| Crystal | Space group | System | Method | Result |
|---|---|---|---|---|
| orthorhombic Ga₉Co₂Er₃ | Immm, No. 71 | - | r2SCAN meta-GGA | modulus of rigidity (G) 71 GPa; Young's modulus 173 GPa |
| chalcopyrite zinc germanium phosphide | - | - | r2SCAN, without spin-orbit coupling, at 300 K | electron density-of-states effective mass 1.12 m_0; density of states effective mass of holes m_dh 0.53 m_0 |
| monoclinic HgAg₂GeTe₂Se₂ | C2, No. 5 | (001) slab | r2SCAN+rVV10 | E_surf 0.36 J/m^2 |
| hexagonal Ga₂Mn₆ScGe₄ | P6̄m2, No. 187 | (101̄0) slab | r2SCAN meta-GGA | E_surf 1.26 J/m^2 |